Calculations on amorphous hafnium zirconium scandium oxide (Hf₀.₄₈Zr₀.₄Sc₀.₁₂O₁.₉₄) with DFT (r2SCAN) (remark: a learned potential made the glass) yield a dielectric constant κ (static) of 21.8.